| crystal | symmetry | case | theory | result |
|---|---|---|---|---|
| farringtonite (Mg₃P₂O₈) | - | (110) slab | DFT-r2SCAN | surface energy γ 0.76 J/m^2 |
| Cr₂AlTlO₈ | No. 12 | - | DFT-r2SCAN | electronic contribution to the dielectric constant 3.71; frequency of the lowest-lying optic mode at the zone centre 33 cm^-1; highest phonon frequency at Γ with the non-analytical term correction 1050 cm^-1 |
| Au₂Th₃Ba (001) surface | No. 123 | another cut | DFT-r2SCAN | surface energy γ 0.97 J/m^2 |
| Pt₂AcSi₂ | No. 129 | - | DFT-r2SCAN | total magnetic moment per atom 0.00 μB per atom |